First-principles data

formula & space group & method & remark & result \\
\hline
Ta$_8$CoSi$_3$ & Cmme, orthorhombic & r²SCAN & - & shear modulus G 122 GPa; Young's modulus 311 GPa \\
SrLa$_4$AcGa$_5$HfO$_{18}$ & P3, trigonal & r²SCAN & - & calculated electronic band gap 4.6 eV \\
Fm-3m La(111) on Pmn21 Ag3AsS4(010) & - & r2SCAN+rVV10 & - & shortest nearest-neighbour distance across the interface 2.69 Å; interface dipole potential step ΔV -1.84 eV \\
Pm-3m Ca3BiN(100) on Pm-3m CsPbF3(100), fit 2 & - & r2SCAN+rVV10 & - & work of separation 1.61 J/m^2; shortest nearest-neighbour distance across the interface 2.11 Å; interface dipole potential step ΔV 0.307 eV \\
Fm-3m TiN(100) on F-43m AlSb(100), fit 2 & - & r2SCAN+rVV10 & this method failed a lab check: work of separation & work of separation 1.32 J/m^2 \\
Cmcm LaRh(010) on F-43m InAs(100), fit 2 & - & r2SCAN+rVV10 & this method failed a lab check: work of separation & work of separation 1.63 J/m^2 \\
ZrAl$_2$Si & I-4m2, tetragonal & the RPA on formation and cohesion (on r2SCAN's orbitals) & from hcp Zr & formation energy in the random phase approximation -0.45 eV atom⁻¹ \\
CuTe(001) (Pmmn) on TaTe$_2$(20-1) (C2/m) & - & r2SCAN+rVV10 & - & work of separation 0.324 J/m^2; shortest nearest-neighbour distance across the interface 3.80 Å; work function difference (CuTe minus TaTe$_2$) -0.247 eV \\
InP(110) (F-43m) on SrS$_2$(001) (I4/mcm), lattice match 2 & - & r2SCAN+rVV10 & - & work of separation 1.42 J/m^2; shortest nearest-neighbour distance across the interface 2.11 Å; interface dipole potential step ΔV -1.78 eV \\
Ti4Ni2O & Fd-3m & r²SCAN & - & mass density 6.01 g/cc; energy above the convex hull of competing phases -66 meV/atom; E$_{coh}$ per atom 5.56 eV atom⁻¹; total DOS at the Fermi energy 0.64 per eV per atom \\
PbGe$_{0.75}$Ti$_{0.25}$O$_3$/NaSbO$_3$ interface on a (001) NaNbO$_3$ substrate & - & a dielectric-dependent hybrid + spin-orbit coupling & - & band offset VBM(PbTi$_{0.25}$Ge$_{0.75}$O$_3$) − VBM(NaSbO$_3$) 1.77 eV; calculated E$_g$(PbGe0.75Ti0.25O3) 2.70 eV; calculated E$_g$(NaSbO$_3$) 3.48 eV \\
Hf$_2$BSb & P6$_3$/mmc, hexagonal & r²SCAN & - & atomic volume 18 A^3/atom \\